Ru₄Mn₂Mo₅Ta (No. 107) was studied in DFT-r2SCAN (remark: doubtful: the cell and its end members may not have kept one structure), where its formation energy referenced to the P4/mmm phases of Ta₃MnRu₂ and Mo₃MnRu₂ equals 114.5 meV/atom.

Within HISS, Ru₂MnMo₂Ta (No. 139) (remark: doubtful: it includes the strain energy of another functional's geometry) is found to have a formation energy referenced to the P4/mmm phases of Ta₃MnRu₂ and Mo₃MnRu₂ of 246.5 meV/atom.